Simulation summary

Si₂Ti [Fddd], freestanding 2.98 nm (001) film, axes chosen so that a < b < c, 14-atomic-layer slab, ordered hydrogen overlayer on the upper surface, coverage 5.1 atoms nm⁻², 300 K, current in the [100] direction; DFT-r2SCAN (remark: not checked against measurements); ballistic-limit G/W (chemical potential shift Δμ = -0.2 eV) 23.8 G₀/nm; ballistic-limit G/W (chemical potential shift Δμ = -0.1 eV) 22.5 G₀/nm; ballistic-limit G/W (chemical potential shift Δμ = +0.1 eV) 19.5 G₀/nm; ballistic-limit G/W (chemical potential shift Δμ = +0.2 eV) 19.4 G₀/nm